{"compound": "VZr2B4", "space_group": "#71", "system": "lattice parameters set to Ta2VB4 values", "method": "r2SCAN", "remark": "without LO-TO splitting", "highest-frequency Γ mode without LO–TO splitting [1/cm]": 1041}
{"compound": "Ga2Ag2STe3", "space_group": "#156", "system": "lattice parameters set to In2Ga2STe3 values", "method": "rVV10", "remark": "without LO-TO splitting", "highest-frequency Γ mode without LO–TO splitting [1/cm]": 252}
{"compound": "ScRhAu2", "space_group": "P4/mmm", "method": "HSE06", "remark": "without LO-TO splitting", "highest-frequency Γ mode without LO–TO splitting [1/cm]": 222}
{"compound": "C2ClNO", "space_group": "#2", "system": "pressure: 6 GPa", "method": "r2SCAN+D3(BJ)", "remark": "without LO-TO splitting", "highest-frequency Γ mode without LO–TO splitting [1/cm]": 2321}
{"compound": "In2GaZnAu4Ba2", "space_group": "#21", "system": "+2% biaxial strain in (001), no Poisson relaxation", "method": "r2SCAN", "remark": "without LO-TO splitting", "highest-frequency Γ mode without LO–TO splitting [1/cm]": 141}
{"compound": "CrW5", "space_group": "#123", "system": "lattice parameters set to V5Cr values", "method": "r2SCAN", "remark": "without LO-TO splitting", "highest-frequency Γ mode without LO–TO splitting [1/cm]": 380}
{"compound": "tin(II) oxide", "space_group": "#198", "method": "PBEsol", "remark": "without LO-TO splitting", "highest-frequency Γ mode without LO–TO splitting [1/cm]": 413}
{"compound": "RuCu2", "space_group": "P-3m1", "method": "HSE06", "remark": "without LO-TO splitting", "highest-frequency Γ mode without LO–TO splitting [1/cm]": 223}